DFT results

Calculations on a TaNbAsP(100) slab [Imm2, no. 44] (10.1 Å film) with PET-OMat-S (machine-learned potential) yield a surface energy of 2.33 J/m2. With PET-OMAD-S (machine-learned potential), we obtain for a theta-Al2Cu(100) slab [I4/mcm, no. 140] (6.1 Å film) a surface energy of 1.43 J/m2.